First-principles data

At the SevenNet-l3i5 (machine-learned potential) level, ordered Mg0.25Cd0.25Zn0.5S (P3m1) shows an enthalpy of formation of -0.9 eV per atom.
At the DFT (r2SCAN) level, Nb2CN (C2/m) (+4.5% uniaxial strain along [100], other dimensions held) shows a mean nearest-neighbour distance of 2.193 angstrom, a shortest N–neighbor distance in the first coordination shell of 2.163 angstrom and a maximum first-shell bond length around nitrogen of 2.462 angstrom.